Calculated properties

reaction CH2CHO* + O* → CH2CO* + OH* on the Ir(111) surface / optB88-vdW//rev-vdW-DF2 (remark: not checked against measurements) / reaction energy (each species adsorbed separately): -0.07 eV
amorphous SiO2 with 4.1 OH/nm², reaction [C4H11O2Si]* + Mo(CO)6 → [C4H11O2Si]Mo(CO)5* + CO at a full inhibitor layer of butyltrihydroxysilane (bound by Si(nBu)(OH)3 + H* → SiC4H11O2* + H2O; 2.8 per nm²), 1.45 nm² cell / ωB97M-V//r²SCAN+rVV10 (remark: not checked against measurements; one patch of a glass that a learned potential made; the slab has a lower form) / reaction energy (from the separated reactants to the adsorbed products): 0.15 eV
the reaction cyclo[C(CHCH3)CHCHCHCH]* + O* → cyclo[C(CHCH2)CHCHCHCH]* + OH* on Rh(211) / r²SCAN+rVV10//rev-vdW-DF2 (remark: not checked against measurements; the slab's lower magnetic state isn't used) / reaction energy (each species adsorbed separately): -0.56 eV
clean Ru(0001) surface, reaction RuCpEt(CO)2 → Ru(C5H5)Et(CO)* + CO* (RuCpEt(CO)2 = dicarbonyl(cyclopentadienyl)(ethyl)ruthenium) at a full inhibitor layer of (dimethylamino)trimethylsilane (bound by SiMe3(NMe2) → SiC5H14N* + ½ H2; 1.9 per nm²), 1.57 nm² cell / r²SCAN+rVV10 (remark: not checked against measurements; the inhibitors move aside, over an unknown barrier) / reaction energy (from the separated reactants to the adsorbed products): -2.36 eV
the reaction W((CH3)3CN)2(N(CH3)2)2* + O* → W(CH3C(CH2)(CH3)N)((CH3)3CN)(N(CH3)2)2* + OH* on W(110) / r²SCAN+rVV10//rev-vdW-DF2 (remark: this method puts whole depositions too far uphill) / reaction energy (each species adsorbed separately): 0.60 eV
elementary step Al(CH3O)(CH3)2* + * → Al(CH3)2* + CH3O* on Al-terminated Al3Ta(110) / RPBE//rev-vdW-DF2 (remark: this method puts whole depositions too far uphill) / reaction energy (each species adsorbed separately): 0.50 eV
surface reaction Si3H8* + Cl* → SiH3SiH2SiH2* + HCl* on the Si-terminated TaSi2(10-12) surface / rev-vdW-DF2 (remark: not checked against measurements) / reaction energy (each species adsorbed separately): 0.46 eV
a-MoO3 surface (4.1 OH nm⁻²) representing the native oxide of molybdenum, reaction Ru(chd)(CO)3 → Ru(chd)(CO)2* + CO (Ru(chd)(CO)3 = tricarbonyl(1,3-cyclohexadiene)ruthenium), 1.46 nm² cell / HSE06-D3(BJ)//r²SCAN+rVV10 (remark: not checked against measurements; its electronic state is in doubt; one patch of a glass that a learned potential made) / reaction energy (from the separated reactants to the separated products): 0.23 eV
the reaction CH3NH* → CH3N* + H* on N/Ti-terminated TiN(100) / rev-vdW-DF2 (remark: not checked against measurements) / reaction energy (each species adsorbed separately): 1.03 eV
the reaction CH3NH* → CH3N* + H* on Ru/Si-terminated CsCl-type RuSi(110) / RPBE//rev-vdW-DF2 (remark: not checked against measurements) / reaction energy (each species adsorbed separately): 0.06 eV
CO2* → CO* + O* on Mo(110) precovered with 10.7 O/nm², 1.12 nm² cell / rev-vdW-DF2 (remark: not checked against measurements; the layer has a lower arrangement that the search missed) / reaction energy (each species adsorbed separately): -1.86 eV
surface step Al(C2H5)3F* + RuF4* → Al(C2H5)2F* + Ru(C2H5)F4* on the aluminum-terminated (100) face of RuAl / RPBE//rev-vdW-DF2 (remark: this method puts whole depositions too far uphill) / reaction energy (each species adsorbed separately): -0.13 eV
reaction CCCH2O* + O* → CCCHO* + OH* on the Cu(111) surface / optB88-vdW//rev-vdW-DF2 (remark: not checked against measurements) / reaction energy (each species adsorbed separately): -0.33 eV
amorphous SiBCN with 8% H (modelled as Si28B24N54C8H10), reaction B-N + NH3 → B-NH2 + H-N of one molecule with one B-N bond, at one 1.48 Å bond picked for a low transition state, with the attacked B bonded to 2 N and 1 C, and the leaving N to 2 B and 1 Si at angles of 102° and 112° to the bond / rev-vdW-DF2 on r²SCAN+rVV10 geometries (remark: the same calculation in r2SCAN+rVV10 missed its lab check on reaction energies; the glass is a bond-switching model; other bonds change too; this glass's gap and easiest reactions may be those of defects; the molecule falls apart with next to no barrier) / reaction energy (from the free gas and the empty glass, negative if favourable): -1.15 eV
splitting of chemisorbed CH2C(CH2)NH2 into adsorbed CH2C(CH2)NH and a hydrogen adatom on Si-terminated CoSi2(111) / r²SCAN+rVV10//rev-vdW-DF2 (remark: not checked against measurements) / reaction energy (each species adsorbed separately): -0.22 eV
hydrogenated amorphous silicon carbonitride (SiCN:H) with 39% H (modelled as Si36N22C28H54), reaction Si-N + H2S → Si-SH + H-N of one molecule with one Si-N bond, at one 1.81 Å bond picked as typical, with the attacked Si bonded to 1 H, 1 N and 2 C, and the leaving N to 3 Si at angles of 109° and 123° to the bond / r²SCAN+rVV10 (remark: this method missed its lab check on reaction energies; the glass is a bond-switching model; includes a lasting rearrangement of the glass) / reaction energy (from the free gas and the empty glass, negative if favourable): 0.22 eV
Zr2Al2O7 in non-crystalline form, reaction Al-O + NH3 → Al-NH2 + H-O of one molecule with one Al-O bond, at one 1.85 Å bond picked as typical, with the attacked Al bonded to 6 O, and the leaving O to 2 Al and 1 Zr at angles of 111° and 114° to the bond / r²SCAN on r²SCAN+rVV10 geometries (remark: the same calculation in r2SCAN+rVV10 missed its lab check on reaction energies; a learned potential made the glass; other bonds change too; the search is unsure in glasses with a metal; the attacked bond doesn't fully break) / reaction energy (from the free gas and the empty glass, negative if favourable): 1.77 eV
amorphous porous organosilicate (SiCOH) with a 2:3 molar ratio of methyl groups to silicon (Si27C18O45H54 structural model), reaction Si-O + NH3 → Si-NH2 + H-O of one molecule with one Si-O bond, at one 1.62 Å bond picked as typical, with the attacked Si bonded to 3 O and 1 C, and the leaving O to 2 Si at an angle of 141° to the bond / r²SCAN on r²SCAN+rVV10 geometries (remark: the same calculation in r2SCAN+rVV10 missed its lab check on reaction energies; the glass is a bond-switching model) / reaction energy (from the free gas and the empty glass, negative if favourable): 0.78 eV
CH3C(C)CH3(ad) → CH3C(C)CH2(ad) + H(ad) on β-Mo2N(001) (Mo/N-terminated) / r²SCAN+rVV10//rev-vdW-DF2 (remark: not checked against measurements) / reaction energy (each species adsorbed separately): -0.08 eV
amorphous HfO2 with 6.7 OH/nm², reaction MoCl5 → MoCl4* + Cl* at a full inhibitor layer of acetylacetone (enol) (bound by Hacac + OH* → C5H7O2* + H2O; 3.3 per nm²), less one molecule per cell,, 1.19 nm² cell / optB88-vdW//r²SCAN+rVV10 (remark: not checked against measurements; one patch of a glass that a learned potential made; other bonds change too) / reaction energy (from the separated reactants to the adsorbed products): -1.78 eV
amorphous TiO2 with 4.1 OH/nm², reaction O-H* + MoCl5 → O-MoCl4* + HCl at a full inhibitor layer of 3-hexyne (bound by hexyne + H* → C6H11*; 2.7 per nm²), less one molecule per cell,, 1.46 nm² cell / HSE06-D3(BJ)//r²SCAN+rVV10 (remark: not checked against measurements; one patch of a glass that a learned potential made) / reaction energy (from the separated reactants to the adsorbed products): -1.09 eV
hydroxylated (111) surface of MgO with 13.1 bridging OH nm⁻², reaction O-H* + O-Mg(C5H5)* → (O)2Mg* + CpH (later ligand exchange; following O-H* + MgCp2 → O-Mg(C5H5)* + CpH; the grafted Mg is bonded to one O and two OH of the surface), 0.91 nm² cell / r²SCAN+rVV10 (remark: not checked against measurements) / reaction energy (to the separated products): 2.71 eV
native copper oxide modeled as Cu2O(100) with 5.6 bridging OH nm⁻², reaction O-H* + Hf(NMe2)4 → O-Hf(NMe2)3* + HNMe2 (Hf(NMe2)4 = tetrakis(dimethylamido)hafnium) at a full inhibitor layer of bis(dimethylamino)dimethylsilane (bound by SiMe2(NMe2)2 + H* → SiC4H12N* + C2H7N; 1.4 per nm²), less one molecule per cell,, 1.43 nm² cell / optB88-vdW//r²SCAN+rVV10 (remark: not checked against measurements; the separated products may be too high) / reaction energy (from the separated reactants to the separated products): -1.88 eV
FSG (SiOF) with 7 at.% F (modeled as Si36F8O68), reaction Si-F + H2 → Si-H + HF of one molecule with one Si-F bond, mean over 3 typical bonds / r²SCAN+rVV10 (remark: this method missed its lab check on reaction energies; the glass is a bond-switching model) / reaction energy (from the free gas and the empty glass, with the by-product removed to the gas, negative if favourable): 1.49 eV